Calculated properties

Crystal & Symmetry & System & Theory & Remark & Result \\
\hline
monoclinic Al2 Cu1 Pd1 Ti2 & C2/m & - & r²SCAN & - & lowest optical phonon at the zone centre (negative if imaginary) 94.34 cm⁻¹ \\
tetragonal ordered NbW$_{0.5}$Mo$_{0.5}$ & P4mm & - & PET-MAD-S 1.6 (machine-learned potential) & - & lowest optical phonon at the zone centre (negative if imaginary) 113.7 cm⁻¹ \\
orthorhombic F3 I1 Pd1 Rb2 & Amm2 & - & PBEsol & - & lowest optical phonon at the zone centre (negative if imaginary) 37.35 cm⁻¹ \\
orthorhombic Br1 C1 N1 & Pmmn & P = 8 GPa & r²SCAN+D3(BJ) & - & lowest optical phonon at the zone centre (negative if imaginary) 92.40 cm⁻¹ \\
tetragonal Cu1 Mg2 Pd1 & P4/mmm & - & HSE06 & - & lowest optical phonon at the zone centre (negative if imaginary) 61.29 cm⁻¹ \\
rhombohedral Pb3 S2 Se3 Zn2 & R3m & - & PBEsol & doubtful: this method may have relaxed the cell to another structure than the given one & lowest optical phonon at the zone centre (negative if imaginary) 27.50 cm⁻¹ \\
trigonal Mn1 S6 Sn1 Ta1 & P3m1 & - & r²SCAN+rVV10 & - & lowest optical phonon at the zone centre (negative if imaginary) 22.06 cm⁻¹ \\
CsK3Te2 & P-4m2 & - & PET-MAD-S 1.6 (machine-learned potential) & - & lowest optical phonon at the zone centre (negative if imaginary) 45.28 cm⁻¹; mean lattice thermal conductivity at 300 K 0.942 W/(m K); lattice thermal conductivity across the c axis at 300 K 1.038 W/(m K); lattice thermal conductivity along the c axis at 300 K 0.752 W/(m K); mean lattice thermal conductivity at 300 K with a single isotope of each element 0.945 W/(m K) \\
tetragonal Ge1 Ni2 P1 Y1 & I4mm & - & r²SCAN & - & lowest optical phonon at the zone centre (negative if imaginary) 113.4 cm⁻¹ \\
Al8PAs3Sb4 & R3m & - & PET-MAD-S 1.6 (machine-learned potential) & - & lowest optical phonon at the zone centre (negative if imaginary) 31.17 cm⁻¹; mean lattice thermal conductivity at 300 K 22.51 W/(m K); lattice thermal conductivity across the c axis at 300 K 27.13 W/(m K); lattice thermal conductivity along the c axis at 300 K 13.27 W/(m K); mean lattice thermal conductivity at 300 K with a single isotope of each element 22.72 W/(m K) \\
cubic Pd3 Zr1 & Pm$\bar{3}$m & - & WC & - & lowest optical phonon at the zone centre (negative if imaginary) 140.3 cm⁻¹ \\
monoclinic ordered CaGa$_{1.5}$Al$_{0.5}$ & Cm & - & PBEsol & - & lowest optical phonon at the zone centre (negative if imaginary) 100.7 cm⁻¹; electron-phonon coupling constant λ 0.331; electrons' mean free path at 300 K 8.939 nm \\